Task: estimate the r2SCAN result for the Zr-Pd-Ga compound ZrPdGa2 (space group Cmcm).
Answer: states at the Fermi level 0.46 per eV per atom

Q: What does r2SCAN give for the Mg-Pt compound Mg3Pt7 (space group C2/m)?
A: The interband ε2 (0.5 eV) is 99, the interband ε2 (0.75 eV) is 78, the interband ε2 (1 eV) is 60, the interband ε2 (1.25 eV) is 37, the interband ε2 (1.5 eV) is 29 and the interband ε2 (2 eV) is 20.

Q: What does r2SCAN give for the Tm-Os compound TmOs2 (space group P63/mmc)?
A: The volume is 17.4 Å³ per atom.

Q: What does r2SCAN give for Y5Mg4Cu (space group P4/mmm)?
A: The mean Bader charge (Y) is 1.09 e, the mean Bader charge (Mg) is -0.89 e and the mean Bader charge (Cu) is -1.92 e.

Q: What does r2SCAN give for K2NiH6 (space group Fm-3m)?
A: The energy above hull is 0.0 meV/atom, the cohesive energy is 2.54 eV/atom and the density is 1.91 g/cm³.

Task: estimate the r2SCAN+rVV10 result for C12H14AgF6N6P (space group C2/c).
Answer: electrons per atom (filled shells, Ag 4d) 9.8, band centre from the valence band top (filled shells, Ag 4d) -2.76 eV, electrons per atom (filled shells, C 2p) 2.6, band centre from the valence band top (filled shells, C 2p) -5.98 eV, electrons per atom (filled shells, P 3p) 0.8 and band centre from the valence band top (filled shells, P 3p) -8.75 eV

Task: estimate the r2SCAN+rVV10 result for La6AlSe5 (lanthanum aluminum selenide) (space group C2/m).
Answer: permittivity at 633 nm (ε1) 1.3 and permittivity at 633 nm (ε2) 5.6

Q: What does r2SCAN+rVV10 give for C7H12INO (space group P-1)?
A: The electrons per atom (filled shells, N 2p) is 3.7, the band centre from the valence band top (filled shells, N 2p) is -4.61 eV, the electrons per atom (filled shells, I 5p) is 5.1 and the band centre from the valence band top (filled shells, I 5p) is -0.85 eV.

Q: What does r2SCAN give for YO2 (yttrium oxide) (space group P-1)?
A: The effective density of valence states at 300 K is 7.6e+19 per cm³, the distance to the next valence band of its spin is 0.23 eV and the distance to the valence top of the other spin is 0.15 eV.

Q: What does r2SCAN give for ScZr2Al (space group Cmcm)?
A: The volume is 21.1 Å³ per atom.

Task: estimate the r2SCAN result for Ti4CN (space group P2/m).
Answer: reflectance (450 nm) 41 %, reflectance (550 nm) 45 %, reflectance (633 nm) 47 % and reflectance (650 nm) 47 %

Task: estimate the r2SCAN result for the V-Au-Ga compound V6AuGa (space group Pm-3).
Answer: electrons per atom (filled shells, V 3d) 4.0, band centre from the Fermi level (filled shells, V 3d) -1.50 eV, electrons per atom (filled shells, Au 5d) 9.4, band centre from the Fermi level (filled shells, Au 5d) -6.02 eV, electrons per atom (filled shells, Ga 4s) 1.2 and band centre from the Fermi level (filled shells, Ga 4s) -7.31 eV